DFT results

Formula & System & Theory & Remark & Hf-Cl separation at the saddle point (bond formed in the reaction) [Å] & O-H separation at the saddle point (bond formed in the reaction) [Å] & Chlorine-hydrogen distance in the transition-state geometry, for the bond that breaks [Å] & O-Hf interatomic distance at the saddle point, shorter of two bonds the reaction breaks [Å] & r‡(O-Hf), longer of two cleaved bonds [Å] & ν_imag of the transition state (lower bound) [cm-1] \\
\hline
aminated (001) monoclinic HfO2 covered by 3.8 bridging NH2 and 3.8 bridging OH per square nanometre & etch step *Hf + *OH + HCl(g) → *Hf-Cl + H2O(g) (HCl turning OH into H2O), 1.06 nm² cell & r2SCAN+rVV10 & the surface is metastable, as it has a lower form & 2.98 & 1.35 & 1.46 & 2.24 & 2.25 & 372 \\